rev-vdW-DF2 run on Ti2SrPbO6 in P4/mmm, shear strain of +4.5% between the [110] and [001] directions finished: theoretical Eg^dir = 1.948 eV